{"formula": "CdAlSbS", "sg": "R3m, no. 160", "xc": "PBEsol", "G_VRH [GPa]": 23.50, "isotropic Young's modulus in the Voigt–Reuss–Hill (VRH) scheme [GPa]": 61.67, "C11 [GPa]": 91.41, "C12 [GPa]": 37.17, "C13 [GPa]": 33.72}
{"formula": "Ag₂CaSiTe₄", "sg": "I4̄2m, no. 121", "xc": "MACE-MPA-0 (machine-learned potential)", "G_VRH [GPa]": 9.98, "isotropic Young's modulus in the Voigt–Reuss–Hill (VRH) scheme [GPa]": 27.16, "C11 [GPa]": 64.68, "C12 [GPa]": 38.72, "C13 [GPa]": 30.60, "C33 [GPa]": 26.55}
{"formula": "KNaCd₂Bi₂", "sg": "P4mm, no. 99", "xc": "HSE06", "G_VRH [GPa]": 9.83, "isotropic Young's modulus in the Voigt–Reuss–Hill (VRH) scheme [GPa]": 25.19, "C11 [GPa]": 53.83, "C12 [GPa]": 8.77, "C13 [GPa]": 11.79, "C33 [GPa]": 19.34}
{"formula": "InAl₃As₂Sb₂", "sg": "Pm, no. 6", "xc": "PET-OMAD-S (machine-learned potential)", "G_VRH [GPa]": 27.08, "isotropic Young's modulus in the Voigt–Reuss–Hill (VRH) scheme [GPa]": 69.86, "maximum zone-centre vibrational frequency of the computational cell [1/cm]": 344.9, "ν_VRH": 0.290, "hardness (Vickers, empirical estimate) [GPa]": 4.089, "longitudinal wave velocity of the polycrystalline aggregate [km/s]": 4.503}
{"formula": "K₃AgBr₃I", "sg": "Cm, no. 8", "xc": "PET-OMat-S (machine-learned potential)", "G_VRH [GPa]": 5.94, "isotropic Young's modulus in the Voigt–Reuss–Hill (VRH) scheme [GPa]": 15.28, "ν_VRH": 0.285, "longitudinal wave velocity of the polycrystalline aggregate [km/s]": 2.474, "polycrystalline transverse sound velocity [km/s]": 1.357, "Debye temperature from elastic constants [K]": 133.9}
{"formula": "LiZrPdAl", "sg": "F4̄3m, no. 216", "xc": "PBEsol", "G_VRH [GPa]": 70.40, "isotropic Young's modulus in the Voigt–Reuss–Hill (VRH) scheme [GPa]": 177.3, "C11 [GPa]": 181.4, "C12 [GPa]": 93.25, "C44 [GPa]": 96.32}
{"formula": "Hg₃Zn₄Te₇", "sg": "I4̄m2, no. 119", "xc": "PBEsol", "G_VRH [GPa]": 18.85, "isotropic Young's modulus in the Voigt–Reuss–Hill (VRH) scheme [GPa]": 49.81, "C11 [GPa]": 76.19, "C12 [GPa]": 24.43, "C13 [GPa]": 38.62}
{"formula": "GaAl₂Sb₃", "sg": "C222, no. 21", "xc": "PBEsol", "G_VRH [GPa]": 29.52, "isotropic Young's modulus in the Voigt–Reuss–Hill (VRH) scheme [GPa]": 74.72, "ν_VRH": 0.266, "hardness (Vickers, empirical estimate) [GPa]": 4.457, "longitudinal wave velocity of the polycrystalline aggregate [km/s]": 4.460}
{"formula": "InSnBi", "sg": "F-43m", "xc": "PET-OMat-S (machine-learned potential)", "G_VRH [GPa]": 9.54, "isotropic Young's modulus in the Voigt–Reuss–Hill (VRH) scheme [GPa]": 26.55, "C11 [GPa]": 55.28, "C12 [GPa]": 33.57, "C44 [GPa]": 8.75, "ν_VRH": 0.392}
{"formula": "Nb₃W₂", "sg": "R3̄m, no. 166", "xc": "PET-OMAD-S (machine-learned potential)", "G_VRH [GPa]": 58.15, "isotropic Young's modulus in the Voigt–Reuss–Hill (VRH) scheme [GPa]": 158.8, "C11 [GPa]": 272.9, "C12 [GPa]": 159.4, "C13 [GPa]": 161.5, "C33 [GPa]": 263.9}
{"formula": "PbHg₄S₅", "sg": "Imm2, no. 44", "xc": "MACE-MPA-0 (machine-learned potential)", "G_VRH [GPa]": 5.28, "isotropic Young's modulus in the Voigt–Reuss–Hill (VRH) scheme [GPa]": 15.18, "ν_VRH": 0.438, "longitudinal wave velocity of the polycrystalline aggregate [km/s]": 2.650, "polycrystalline transverse sound velocity [km/s]": 0.883, "Debye temperature from elastic constants [K]": 97.71}
{"formula": "Mn₇Ir", "sg": "I4/mmm, no. 139", "xc": "SevenNet-0 (machine-learned potential)", "G_VRH [GPa]": 60.86, "isotropic Young's modulus in the Voigt–Reuss–Hill (VRH) scheme [GPa]": 174.5, "C11 [GPa]": 480.3, "C12 [GPa]": 410.5, "C13 [GPa]": 427.5, "C33 [GPa]": 438.7}
{"formula": "TaNiRhZn", "sg": "I-4m2", "xc": "SevenNet-l3i5 (machine-learned potential)", "remark": "doubtful: it relaxed to a cell whose proportions differ from the given one's by over 8%", "G_VRH [GPa]": 34.66, "isotropic Young's modulus in the Voigt–Reuss–Hill (VRH) scheme [GPa]": 98.16, "C11 [GPa]": 240.4, "C12 [GPa]": 148.2, "C13 [GPa]": 192.8, "C33 [GPa]": 212.8}
{"formula": "Li₂HgGeS₂Te₂", "sg": "C2, no. 5", "xc": "MACE-MPA-0 (machine-learned potential)", "G_VRH [GPa]": 11.44, "isotropic Young's modulus in the Voigt–Reuss–Hill (VRH) scheme [GPa]": 29.69, "ν_VRH": 0.297, "longitudinal wave velocity of the polycrystalline aggregate [km/s]": 2.899, "polycrystalline transverse sound velocity [km/s]": 1.556, "Debye temperature from elastic constants [K]": 173.2}
{"formula": "Sr5CaSn2O2", "sg": "I4/mmm", "xc": "vdW-DF2", "G_VRH [GPa]": 34.46, "isotropic Young's modulus in the Voigt–Reuss–Hill (VRH) scheme [GPa]": 81.95, "maximum zone-centre vibrational frequency of the computational cell [1/cm]": 313.4, "energy of mixing ΔE_mix (reference states: Ca₃SnO and Sr₃SnO, both in space group Pm3̄m) [meV/atom]": 11.40, "ν_VRH": 0.189, "longitudinal wave velocity of the polycrystalline aggregate [km/s]": 4.508}
{"formula": "Ba₂MgBi₂", "sg": "Cmc2₁, no. 36", "xc": "SevenNet-l3i5 (machine-learned potential)", "G_VRH [GPa]": 7.04, "isotropic Young's modulus in the Voigt–Reuss–Hill (VRH) scheme [GPa]": 19.04, "ν_VRH": 0.352, "longitudinal wave velocity of the polycrystalline aggregate [km/s]": 2.339, "polycrystalline transverse sound velocity [km/s]": 1.118, "Debye temperature from elastic constants [K]": 107.5}
{"formula": "ZrFe5", "sg": "F-43m", "xc": "EAM (force field)", "G_VRH [GPa]": 88.19, "isotropic Young's modulus in the Voigt–Reuss–Hill (VRH) scheme [GPa]": 231.3, "C11 [GPa]": 296.9, "C12 [GPa]": 158.1, "C44 [GPa]": 103.5, "maximum zone-centre vibrational frequency of the computational cell [1/cm]": 471.2}
{"formula": "MgMo₂Rh₃", "sg": "P4/mmm, no. 123", "xc": "SevenNet-l3i5 (machine-learned potential)", "G_VRH [GPa]": 64.40, "isotropic Young's modulus in the Voigt–Reuss–Hill (VRH) scheme [GPa]": 171.3, "C11 [GPa]": 264.5, "C12 [GPa]": 94.81, "C13 [GPa]": 140.6, "C33 [GPa]": 234.1}
{"formula": "Na₃ClF₂", "sg": "P3̄m1, no. 164", "xc": "PBEsol", "G_VRH [GPa]": 23.00, "isotropic Young's modulus in the Voigt–Reuss–Hill (VRH) scheme [GPa]": 57.43, "C11 [GPa]": 67.40, "C12 [GPa]": 24.54, "C13 [GPa]": 24.22}
{"formula": "Ga₆P₃As₂Sb", "sg": "P3m1, no. 156", "xc": "PET-MAD-S 1.6 (machine-learned potential)", "G_VRH [GPa]": 41.97, "isotropic Young's modulus in the Voigt–Reuss–Hill (VRH) scheme [GPa]": 104.3, "C11 [GPa]": 126.3, "C12 [GPa]": 43.75, "C13 [GPa]": 28.55, "C33 [GPa]": 154.6}
{"formula": "Ba₃Sr₃As₄P₂", "sg": "P6̄2m, no. 189", "xc": "PET-OMAD-S (machine-learned potential)", "G_VRH [GPa]": 20.44, "isotropic Young's modulus in the Voigt–Reuss–Hill (VRH) scheme [GPa]": 52.34, "C11 [GPa]": 63.84, "C12 [GPa]": 29.15, "C13 [GPa]": 27.23, "C33 [GPa]": 62.18}
{"formula": "InAl₃NSb₃", "sg": "R3m, no. 160", "xc": "HSE06", "remark": "doubtful: the cell is unstable against strain in DFT", "G_VRH [GPa]": 16.95, "isotropic Young's modulus in the Voigt–Reuss–Hill (VRH) scheme [GPa]": 46.86, "C11 [GPa]": 97.74, "C12 [GPa]": 62.73, "C13 [GPa]": 44.52, "C33 [GPa]": 98.73}
{"formula": "Cd5S2Te3", "sg": "Imm2", "xc": "PBEsol", "G_VRH [GPa]": 15.26, "isotropic Young's modulus in the Voigt–Reuss–Hill (VRH) scheme [GPa]": 41.31, "ν_VRH": 0.353, "longitudinal wave velocity of the polycrystalline aggregate [km/s]": 3.471, "polycrystalline transverse sound velocity [km/s]": 1.652}
{"formula": "HgIn₄Sb₄S", "sg": "R3m, no. 160", "xc": "SevenNet-0+D3(BJ) (machine-learned potential)", "G_VRH [GPa]": 8.50, "isotropic Young's modulus in the Voigt–Reuss–Hill (VRH) scheme [GPa]": 23.82, "C11 [GPa]": 54.54, "C12 [GPa]": 34.29, "C13 [GPa]": 32.23, "C33 [GPa]": 57.68}
{"formula": "PbZnSn₂Se₄", "sg": "Pmmm, no. 47", "xc": "PBEsol", "G_VRH [GPa]": 25.84, "isotropic Young's modulus in the Voigt–Reuss–Hill (VRH) scheme [GPa]": 67.56, "ν_VRH": 0.307, "longitudinal wave velocity of the polycrystalline aggregate [km/s]": 3.665, "polycrystalline transverse sound velocity [km/s]": 1.932, "Debye temperature from elastic constants [K]": 220.6}
{"formula": "BaYAgSe₃", "sg": "Cmcm, no. 63", "xc": "PET-OMAD-S (machine-learned potential)", "G_VRH [GPa]": 22.76, "isotropic Young's modulus in the Voigt–Reuss–Hill (VRH) scheme [GPa]": 58.62, "ν_VRH": 0.288, "longitudinal wave velocity of the polycrystalline aggregate [km/s]": 3.546, "polycrystalline transverse sound velocity [km/s]": 1.935, "Debye temperature from elastic constants [K]": 216.9}
{"formula": "Mg3Ir2RuIn3", "sg": "P-62m", "xc": "SevenNet-l3i5 (machine-learned potential)", "G_VRH [GPa]": 33.74, "isotropic Young's modulus in the Voigt–Reuss–Hill (VRH) scheme [GPa]": 92.01, "C11 [GPa]": 182.6, "C12 [GPa]": 103.3, "C13 [GPa]": 84.26, "C33 [GPa]": 129.1}
{"formula": "Sr₂Si₃Al", "sg": "P6̄m2, no. 187", "xc": "HSE06", "G_VRH [GPa]": 30.43, "isotropic Young's modulus in the Voigt–Reuss–Hill (VRH) scheme [GPa]": 76.32, "C11 [GPa]": 96.07, "C12 [GPa]": 54.76, "C13 [GPa]": 23.63, "C33 [GPa]": 79.68}
{"formula": "CdIn₂GeSb₃As", "sg": "Cm, no. 8", "xc": "r²SCAN", "G_VRH [GPa]": 23.80, "isotropic Young's modulus in the Voigt–Reuss–Hill (VRH) scheme [GPa]": 61.22, "maximum zone-centre vibrational frequency of the computational cell [1/cm]": 232.6, "energy of mixing ΔE_mix (reference states: CdIn₂GeAs₄ and CdIn₂GeSb₄, both in space group I4̄2m) [meV/atom]": 10.87, "ν_VRH": 0.286, "longitudinal wave velocity of the polycrystalline aggregate [km/s]": 3.767}
{"formula": "Mg3BN3", "sg": "P4/mmm", "xc": "PBEsol", "G_VRH [GPa]": 51.76, "isotropic Young's modulus in the Voigt–Reuss–Hill (VRH) scheme [GPa]": 135.9, "C11 [GPa]": 281.7, "C12 [GPa]": 23.37, "C13 [GPa]": 51.78}
{"formula": "Pd2AlSn3", "sg": "Pn-3m", "xc": "r²SCAN", "G_VRH [GPa]": 27.14, "isotropic Young's modulus in the Voigt–Reuss–Hill (VRH) scheme [GPa]": 74.46, "maximum zone-centre vibrational frequency of the computational cell [1/cm]": 190.1, "ν_VRH": 0.372, "longitudinal wave velocity of the polycrystalline aggregate [km/s]": 4.139, "polycrystalline transverse sound velocity [km/s]": 1.870}
{"formula": "HfMoWC₂", "sg": "R3m, no. 160", "xc": "SevenNet-0 (machine-learned potential)", "G_VRH [GPa]": 57.65, "isotropic Young's modulus in the Voigt–Reuss–Hill (VRH) scheme [GPa]": 160.0, "C11 [GPa]": 292.7, "C12 [GPa]": 168.4, "C13 [GPa]": 221.8, "C33 [GPa]": 380.6}